{"compound": "CH2OH adsorbed on the Ru(10-15) surface with 1.8 preadsorbed acetylacetonate ligands per nm²", "system": "1.69 nm² cell, acac: acetylacetonate", "method": "rev-vdW-DF2", "remark": "this method missed its lab check on clean surfaces; the clean surface's cell may differ in width", "change in E_ads with respect to the pristine surface (positive = less strongly bound) [eV]": -0.18}
{"compound": "MoCp2Cl2 adsorbed on Mo(110) precovered with 14.3 Zn per nm²", "system": "simulation cell of 1.75 nm² in the surface plane", "method": "optB88-vdW//rev-vdW-DF2", "remark": "the same calculation in rev-vdW-DF2 missed its lab check on clean surfaces; an adsorbed state may be short-lived; it may split as it lands; the clean surface was searched harder than the layer; it binds differently on the clean surface", "change in E_ads with respect to the pristine surface (positive = less strongly bound) [eV]": 1.72}
{"compound": "SiH3N(CH3)2 adsorbate on the CoSi(100) slab with mixed Co–Si termination and a pre-existing Cl adlayer of 8.5 atoms/nm²", "system": "simulation cell of 1.17 nm² in the surface plane", "method": "r2SCAN+rVV10//rev-vdW-DF2", "remark": "the same calculation in rev-vdW-DF2 missed its lab check on clean surfaces; the surface itself rearranges; an adsorbed state may be short-lived; it may split as it lands; the slab's lower magnetic state isn't used; it binds differently on the clean surface", "change in E_ads with respect to the pristine surface (positive = less strongly bound) [eV]": 1.93}
{"compound": "CH3O adsorbed on the Rh(111) surface with 1.9 preadsorbed acetylacetonate ligands per nm²", "system": "1.57 nm² cell, acac: acetylacetonate", "method": "RPBE//rev-vdW-DF2", "remark": "the same calculation in rev-vdW-DF2 missed its lab check on clean surfaces; the clean surface's cell may differ in width", "change in E_ads with respect to the pristine surface (positive = less strongly bound) [eV]": 0.08}
{"compound": "atomic H adsorbed on Si-terminated tetragonal MoSi2(112) precovered with 3.6 (Cp) per nm²", "system": "simulation cell of 1.65 nm² in the surface plane", "method": "rev-vdW-DF2", "remark": "this method missed its lab check on clean surfaces; the search may have missed a lower arrangement of the layer; the clean surface's cell may differ in width", "change in E_ads with respect to the pristine surface (positive = less strongly bound) [eV]": 0.30}
{"compound": "atomic Cl adsorbed on Ni/Si-terminated NiSi(111) precovered with 0.6 iPr-dad per nm²", "system": "1.54 nm² cell, iPr-dad: 1,4-diisopropyl-1,4-diazabutadiene", "method": "optB88-vdW//rev-vdW-DF2", "remark": "the same calculation in rev-vdW-DF2 missed its lab check on clean surfaces; the clean surface's cell may differ in width", "change in E_ads with respect to the pristine surface (positive = less strongly bound) [eV]": -0.08}
{"compound": "AlCl3 adsorbate on RuAl(100) (Al termination) precovered with acetylacetonate at 2.5 nm⁻²", "system": "1.61 nm² cell, acac: acetylacetonate", "method": "optB88-vdW//rev-vdW-DF2", "remark": "the same calculation in rev-vdW-DF2 missed its lab check on clean surfaces; the clean surface's cell may differ in width; it binds differently on the clean surface", "change in E_ads with respect to the pristine surface (positive = less strongly bound) [eV]": -0.33}